Calculated properties

## Ga₂Se₂S [Cm], biaxially strained by -4.5% in the (100) plane
r²SCAN+D3(BJ) results
remark: doubtful
unit-cell parameter a: 20.20 angstrom
D_calc: 5.147 g cm⁻³
shortest bond length from S to its first coordination sphere: 2.220 angstrom
maximum distance from S to its first-shell neighbors: 2.506 angstrom
(100) out-of-plane strain: 5.161 %

## Al₅AsSb₄ [I4̄]
r2SCAN meta-GGA results
unit-cell parameter a: 9.610 angstrom
c lattice constant: 6.081 angstrom
D_calc: 4.121 g cm⁻³
nearest-neighbor distance averaged over all atoms: 2.576 angstrom
shortest bond length from Sb to its first coordination sphere: 2.664 angstrom
maximum distance from Sb to its first-shell neighbors: 2.678 angstrom

## Sn₃Si₅GeC₃ [Cm], biaxially strained by +1.5% in the (001) plane
r2SCAN meta-GGA results
unit-cell parameter a: 6.523 angstrom
cell parameter along the b axis: 11.30 angstrom
c lattice constant: 6.474 angstrom
D_calc: 4.472 g cm⁻³
nearest-neighbor distance averaged over all atoms: 2.115 angstrom
shortest bond length from C to its first coordination sphere: 1.896 angstrom

## BaSrNb₂O₆ [Fm3̄m], at p = 2.5 GPa
r2SCAN meta-GGA results
unit-cell parameter a: 8.104 angstrom
D_calc: 6.325 g cm⁻³
nearest-neighbor distance averaged over all atoms: 2.194 angstrom
shortest bond length from Ba to its first coordination sphere: 2.865 angstrom
maximum distance from Ba to its first-shell neighbors: 2.865 angstrom
ΔV/V_0: -1.284 %

## Zr₄P₂Se₃S [Pm], -0.75% strain applied along the [100] axis
r²SCAN+D3(BJ) results
unit-cell parameter a: 6.385 angstrom
cell parameter along the b axis: 3.723 angstrom
c lattice constant: 9.417 angstrom
D_calc: 5.293 g cm⁻³
nearest-neighbor distance averaged over all atoms: 2.623 angstrom
shortest bond length from P to its first coordination sphere: 2.621 angstrom

## GaAl2As3 [Imm2], at 4 GPa
r2SCAN meta-GGA results
unit-cell parameter a: 3.950 angstrom
cell parameter along the b axis: 11.85 angstrom
c lattice constant: 5.581 angstrom
D_calc: 4.431 g cm⁻³
nearest-neighbor distance averaged over all atoms: 2.417 angstrom
shortest bond length from Al to its first coordination sphere: 2.417 angstrom

## SnSi₃ [P3̄m1], +4.5% strain applied along the [0001] axis
r2SCAN meta-GGA results
unit-cell parameter a: 4.001 angstrom
c lattice constant: 13.98 angstrom
D_calc: 3.478 g cm⁻³
nearest-neighbor distance averaged over all atoms: 2.458 angstrom
shortest bond length from Si to its first coordination sphere: 2.422 angstrom
maximum distance from Si to its first-shell neighbors: 2.703 angstrom

## SnSb₂O₆ [C2/c]
r2SCAN meta-GGA results
unit-cell parameter a: 17.19 angstrom
cell parameter along the b axis: 4.853 angstrom
c lattice constant: 5.516 angstrom
D_calc: 6.614 g cm⁻³
nearest-neighbor distance averaged over all atoms: 1.974 angstrom
conventional-cell β: 90.78 deg